Within r²SCAN+D3(BJ), ReW3Se8 (space group Pmm2, no. 25) (remark: doubtful: the average over energy may be far from the value at the Fermi level itself, and can even change the other way) is found to have an average DOS within approximately ±0.4 eV of the Fermi level of 0.209 states/eV per atom.

Within MS-B86bl, TiAl (space group I4$_{1}$/amd) (remark: doubtful: it includes the strain energy of another functional's geometry) is found to have a ΔE$_{f}$ of -0.38 eV atom⁻¹. As measured, TiAl (δ) has a formation enthalpy of -73.9 kJ/mol.

Within DFT (r2SCAN), Mg4Zn3HgF8 (space group R-3m) is found to have a volume of 16.2 Å^3/atom.

Mg8LaSb6 (space group R-3) was studied in DFT-LDA, where its average DOS within approximately ±0.4 eV of the Fermi level equals 0.213 states/eV per atom.

The neutral Bi vacancy (VBi) (site 1 of 2) in Ni$_{2}$InBi (space group P$\bar{6}$m2) (36-atom cell, from the pure elements) was studied in PET-OMAD-S (machine-learned potential), where its formation enthalpy equals 2.05 eV.

Within vdW-DF3-opt2, La$_{2}$Rh$_{3}$PtP$_{4}$ (space group C222) is found to have an average DOS within approximately ±0.4 eV of the Fermi level of 0.517 states/eV per atom.

Within LAK, Y$_{3}$RhPd$_{2}$Ga$_{3}$ (space group P$\bar{6}$2m) (remark: doubtful: it includes the strain energy of another functional's geometry) is found to have a ΔE$_{f}$ of -0.85 eV atom⁻¹.

a Mg$_{2}$LaPd$_{2}$(100) slab (space group I4/mmm) (8.2 Å film) was studied in DFT (PBEsol), where its average DOS within approximately ±0.2 eV of the Fermi level equals 0.473 states/eV per atom.

Mg$_{2}$Hf$_{2}$SbAs (space group Cmcm) was studied in optB88-vdW, where its average DOS within approximately ±0.4 eV of the Fermi level equals 0.427 states/eV per atom.

Pb4AsSbBr2 (space group P2/m) was studied in DFT (r2SCAN), where its lattice constant a equals 7.754 Å, its b lattice parameter equals 4.482 Å and its cell parameter along the c axis equals 7.923 Å.

A thin (001)-oriented layer of ScGaAl (about 8 Å thick (on the ordered crystal's own axes), with Cd for the outermost Ga) was studied in DFT (r2SCAN), where its average DOS within approximately ±0.2 eV of the Fermi level equals 0.757 states/eV per atom.

Within AM05, a neutral Ge-on-W antisite (GeW) (next to 3 Ge and 7 Si) in W$_{3}$GeSi$_{5}$ (space group Fmm2) (27-atom cell, from the pure elements) (remark: doubtful: it includes the strain energy of another functional's geometry) is found to have a formation enthalpy of 4.53 eV.

A Te dopant on a S site (TeS) in Cd$_{2}$Hg$_{2}$SSe$_{3}$ (space group Pm) (1 in 4) was studied in hybrid DFT (HSE06), where its energy of substitution equals 0.30 eV.

A two-dimensional crystal of Ta$_{7}$Se$_{12}$ (space group C2/m) (1 layer) was studied in rVV10, where its E$_{vac}$ − E$_{F}$ equals 5.43 eV.

Within DFT (PBEsol), a H dopant on an O site (HO) (1-fold site) in Sn$_{3}$PO$_{4}$F$_{3}$ (space group P1) (1 in 12) is found to have a total spin moment m$_{s}$ of the cell of 1 μB and a largest single-site spin moment (m$_{max}$) of 0.041 μB.

Within hybrid DFT (HSE06), a La dopant on a Sr site (LaSr) in SrAuAg (space group Pnma) (1 in 8) (remark: doubtful: it includes the strain energy of another functional's geometry) is found to have an energy of substitution of -0.15 eV.